With DFT-HSE06, we obtain for BeHgZn2S4 in R3m (+0.75% uniaxial strain along [1-100]) a computed bandgap of 2.02 eV.
Calculations on CoNi2Cu in P4/mmm, No. 123 (on the lattice of CoPt2Cu) with DFT-HSE06 yield a computed bandgap of 0.00 eV.
Calculations on Hg2InAlI4 in P1, No. 1 (+2.25% biaxial strain in the (001) plane) with N12-SX yield a computed bandgap of 2.09 eV.
Calculations on NaY2AgSe4 in P2/m (at 1 GPa) with DFT (LDA) yield a computed bandgap of 1.43 eV.